First-principles data

PBEsol run on niobium trialuminide in Pm-3m finished: density of states within about 0.2 eV of the Fermi energy = 0.548 states/eV per atom, mean Fermi speed = 5.319 10⁵ m/s, G_H = 69.33 GPa, E_VRH = 176.6 GPa, elastic stiffness coefficient c11 = 184.1 GPa, elastic stiffness coefficient c12 = 103.1 GPa